DFT results

At the r²SCAN level, the bcc Mo Σ13 (510)[001] symmetric tilt grain boundary containing F (Γ = 1/0.76 atoms/nm²) (remark: only its sign was checked against measurements) shows a Rice-Wang change in cleavage work per impurity atom (negative when embrittling), impurity at its minimum-energy site on either cleaved surface of -2.81 eV and a Δ(2γ_int), solute at its most stable site on either fracture surface of -0.59 J m⁻².

According to optB88-vdW//r2SCAN+rVV10, the reaction O-H* + Hf(NMe2)4 → O-Hf(NMe2)3* + HNMe2 (Hf(NMe2)4 = tetrakis(dimethylamido)hafnium) at a full inhibitor layer of aniline (bound by aniline + OH* → C6H6N* + H2O; 4.5 per nm²) on amorphous Al$_{2}$O$_{3}$ with 7.2 OH/nm² (1.11 nm² of surface per supercell) (remark: not checked against measurements; from a constrained structure, not a true saddle; one patch of a glass that a learned potential made; the slab has a lower form) has a TS energy relative to separated reactants of 9.47 eV and an activation energy from the adsorbed state of 10.42 eV.

At the LAK on r2SCAN geometries level, a Ga atom (bonded to 6 O; to 5 O without the defect; 3.53 Å from the defect) at interstitial H (charge -1; as a hydroxyl; nearest metals Ga at 2.4 Å, Ga at 2.4 Å, Ga at 2.4 Å, Ga at 2.5 Å and Ga at 2.8 Å) in amorphous In-Ga-Zn oxide (In:Ga:Zn = 1:4:1) (remark: such values missed their lab check; a learned potential made the glass; it may ionize in a larger cell; metals trap two of the electrons, and in HSE06 such forms are almost never as stable as charge +1) shows a ⁷¹Ga NMR quadrupolar coupling parameter C_Q of -14.9 MHz.

At the r2SCAN+rVV10 level, HBr-adsorbed β-Ga$_{2}$O$_{3}$(010) (rearranged, initially clean, 2.9 molecules/nm²) (periodic surface cell, 1.37 nm² in area) shows a vacuum level shift relative to the unmodified surface, referenced to the electrostatic potential deep in the slab of -0.09 eV.

At the ωB97M-V with measured sublimation enthalpies level, the reaction Ir(CH2CHCHCH2)Cp(g) + 25/2 H2(g) → Ir(s) + 9 CH4(g) (remark: this method missed its lab check) shows an enthalpy change of the reaction at 298 K of -10.22 eV.

According to r2SCAN+rVV10, a single Cl adatom on monolayer MoS$_{2}$ (remark: not checked against measurements) has an energy of adsorption from the free atom (negative for stable adsorption) of -0.847 eV.

According to ωB97M-V/C-PCM//B3LYP-D4, Si-Si cleavage by aqueous HF/HCl in silicon modeled as the SiH(SiH$_{3}$)$_{2}$-SiH$_{3}$ cluster (direct mechanism with no adduct intermediate, 3 additional explicit waters, preformed etchant complex at 1 mol/L) (remark: this method missed its lab check) has a reactant-complex free energy at 25 °C, referenced to the free reactants of 35.7 kJ mol⁻¹, a free-energy barrier from the separated reactants for Si–F bond formation and Si–Si bond cleavage with 2 hydrogen transfers at 25 °C of 142.2 kJ mol⁻¹ and a ΔG of the product complex vs. separated reactants (25 °C) of -43.4 kJ mol⁻¹.

At the B2GP-PLYP-D3(BJ)//ωB97X-D3(BJ) level, the gas-phase dissociative electron attachment e⁻ + IrCp(CO)(PH3) → Ir(CO)(PH3)⁻ + Cp (remark: not checked against measurements) shows a thermochemical onset at 0 K of 2.69 eV.